Crystal, Space group, System, Method, Largest lasting magnetic moment of any d shell in the paramagnetic regime [μB], max. d-shell μ_inst [μB]
Pb2RuSrO6 (001), #14, 12.4 Å film, PBEsol+DMFT, 1.758, 2.273